Computed values

formula	symmetry	case	measured	method	remark	result
RuSF	P3m1	-	-	DFT (r2SCAN)	-	total magnetic moment per atom 0.28 μB per atom
VCoGe	P63/mmc, no. 194	-	-	DFT (LDA)	-	calculated energy band gap 0.00 eV
InB3P3As	P3m1	-	-	PET-MAD-S 1.6 (machine-learned potential)	-	atomic volume 15.7 Å³ per atom
Nb5Mn	Cmmm	-	-	DFT (r2SCAN)	-	DOS near E_F (about ±0.2 eV) 0.931 states/eV per atom
La3CoSb	Pm-3m, no. 221	-	-	HISS	-	B_0 53 GPa
RbNa2H2F	I4/mmm	-	-	hybrid DFT (HSE06)	-	calculated energy band gap 4.86 eV
TiCuGa2	P4/mmm	-	-	DFT (r2SCAN)	-	crystal density 7.306 g/cm^3; mean distance to the closest neighbouring atom 2.704 Å; unit cell dimension a 3.901 Å; lattice parameter c 3.746 Å; mean distance d_avg of the 12 nearest atoms from the Ti site 2.722 Å
RbH2I	Pmmn, no. 59	fixed CsH2I cell	-	HSE06+D3	-	calculated E_g^dir 5.268 eV
MgCa2S3	Immm	-	-	DFT-PBEsol	-	hole eff. mass (directional harmonic avg.) 0.491 m₀; VRH shear modulus G 42.79 GPa; polycrystalline Young's modulus (Hill) 105.4 GPa; isotropic Poisson ratio (VRH) 0.232; polycrystalline P-wave velocity 6.768 km/s
Tl3Ga3SeS2Te3	P1, no. 1	under an applied pressure of 2 GPa	-	DFT (LDA)	-	atomic volume 24.3 Å³ per atom
RbCdYBr5Cl	P1, no. 1	uniaxial [001] strain of -1%	-	DFT (r2SCAN)	without LO-TO splitting	highest Γ-point phonon frequency 248 1/cm
R-Nb2O5	-	-	Nb2O5 (orthorhombic, Pbam): band gap 3.5 eV	r2SCAN+D3(BJ)	-	calculated E_g^dir 3.350 eV
Sc4AlGa3	Cm	-	-	PET-OMAD-S (machine-learned potential)	without LO-TO splitting	highest Γ-point phonon frequency 327 1/cm
SnSiO4	Pmmm	-	-	MACE-MPA-0+D3(BJ) (machine-learned potential)	without LO-TO splitting	highest Γ-point phonon frequency 896 1/cm
Sr2Hf3O8	C2/m, no. 12	under an applied pressure of 3 GPa	-	DFT (r2SCAN)	-	maximum first-shell Hf–neighbour separation r_max 2.203 Å; relative change in volume ΔV/V_0 -2.435 %
HfZrTa2Si2	Cm	-	-	r2SCAN+SOC	-	DOS near E_F (about ±0.2 eV) 0.523 states/eV per atom